We ran r2SCAN with HSE06 band edges on Te on F's site in Sr2TeF2 in I4/mmm and found that its ZPL position for electron capture by a center of charge 0 is 2.05 eV, its Franck-Condon shift dFC for capture of an electron by a center of charge 0 is 0.78 eV, its mean phonon energy Eph for capture of an electron by the 0 charge state is 19 meV, its lower-bound estimate of the Huang–Rhys parameter S for electron trapping in charge state 0 is 41.6, its classical electron capture barrier for charge state 0 is 0.51 eV and its PL band maximum ħω_max for radiative capture of a CBM electron in charge state 0 is 1.27 eV.
When monoclinic PdTeO3 in C2/m, No. 12 is calculated with HSE06, the calculated Eg (monolayer) is 1.45 eV.